orthorhombic Al1 Bi1 In4 P4 [Imm2] | r2SCAN meta-GGA | formation energy from the elements -0.32 eV atom⁻¹
ScZrTi2P2 [I4mm] | HSE06 hybrid DFT | formation energy from the elements -1.28 eV atom⁻¹
orthorhombic C3 Ge3 Si2 [Fmm2] | r2SCAN meta-GGA | formation energy from the elements 0.28 eV atom⁻¹
Ta3C2 [P4/mbm] | PET-OMat-S (machine-learned potential) | formation energy from the elements -0.15 eV atom⁻¹
AgInGa4Te2S2Se4 [P2] | r2SCAN meta-GGA | formation energy from the elements -0.59 eV atom⁻¹
monoclinic Ag2 Ge1 S2 Se2 Zn1 [C2] | HSE06 hybrid DFT | formation energy from the elements -0.44 eV atom⁻¹
orthorhombic Hf1 N1 Zr2 [Immm] | mBEEF | formation energy from the elements -0.98 eV atom⁻¹
orthorhombic Al2 S3 Se1 Sn2 [Fmm2] | MACE-MPA-0 (machine-learned potential) | formation energy from the elements -0.72 eV atom⁻¹
YMn2Ga2C [P4/mmm] | DFT (PBEsol) | formation energy from the elements -0.46 eV atom⁻¹
trigonal Cs1 K1 Na1 P1 [P-3m1] | DFT-LDA (remark: doubtful: it relaxed to a cell whose proportions differ from the given one's by over 8%) | formation energy from the elements -0.34 eV atom⁻¹
B5P2As2Sb [R3m] | PET-MAD-S 1.6 (machine-learned potential) | formation energy from the elements -0.09 eV atom⁻¹
MgTe [Fm-3m] | DFT (PBEsol) | formation energy from the elements -0.82 eV atom⁻¹ [measured: MgTe (phase not stated): formation enthalpy = -209.3 kJ/mol (298.15 K)]
rhombohedral Al1 In4 P1 Sb4 [R3m] | PET-MAD-S 1.6 (machine-learned potential) | formation energy from the elements -0.21 eV atom⁻¹
triclinic Ga1 P1 S2 Se2 [P1] | r2SCAN+D3(BJ)-ATM (remark: doubtful: it includes the strain energy of another functional's geometry) | formation energy from the elements -0.47 eV atom⁻¹
tetragonal Ge1 Ir1 Mo1 Si1 [P4mm] | r2SCAN meta-GGA | formation energy from the elements -0.09 eV atom⁻¹
CaTiB4 [P6/mmm] | DFT (PBEsol) | formation energy from the elements -0.65 eV atom⁻¹
triclinic Be2 Cd1 S2 Se2 Te2 Zn3 [P1] | DFT (PBEsol) | formation energy from the elements -0.59 eV atom⁻¹
CaLaAu2 [Fm-3m] | r2SCAN meta-GGA | formation energy from the elements -0.87 eV atom⁻¹
monoclinic Al3 S2 Se2 [C2/m] | r2SCAN meta-GGA | formation energy from the elements -0.91 eV atom⁻¹
Sn2S2SeTe [P3m1] | DFT-LDA (remark: doubtful: it includes the strain energy of another functional's geometry) | formation energy from the elements -0.30 eV atom⁻¹
tetragonal As4 B3 In1 [P-4m2] | MACE-MPA-0 (machine-learned potential) (remark: doubtful: it relaxed to a cell whose proportions differ from the given one's by over 8%) | formation energy from the elements 0.07 eV atom⁻¹
rhombohedral Ir3 O8 Ru1 [R-3] | DFT-LDA | formation energy from the elements -1.22 eV atom⁻¹
trigonal C1 P1 Sb2 Ta4 [P-3m1] | OFR2 | formation energy from the elements -0.29 eV atom⁻¹
HfHgCu4 [F-43m] | r2SCAN meta-GGA | formation energy from the elements -0.14 eV atom⁻¹
cubic Mg1 O1 Sr3 [Pm-3m] | OFR2 | formation energy from the elements -1.09 eV atom⁻¹
tetragonal Cu2 Mg3 Rh1 [P4/mmm] | TPSS (remark: doubtful: it includes the strain energy of another functional's geometry) | formation energy from the elements -0.18 eV atom⁻¹
tetragonal Ag5 Au1 In2 [I4/mmm] | DFT (PBEsol) | formation energy from the elements -0.08 eV atom⁻¹
YCuSe2 [R-3m] | r2SCAN meta-GGA | formation energy from the elements -1.31 eV atom⁻¹
tetragonal Al2 Rh1 Sr1 Zn1 [I4mm] | DFT (PBEsol) | formation energy from the elements -0.47 eV atom⁻¹
trigonal La1 Li1 Se2 [P-3m1] | WC | formation energy from the elements -1.69 eV atom⁻¹
tetragonal Mg1 Nb1 Ni2 [P4/mmm] | OFR2 | formation energy from the elements -0.13 eV atom⁻¹
cubic O1 Pb2 S1 Sr6 [Fm-3m] | rSCAN | formation energy from the elements -1.45 eV atom⁻¹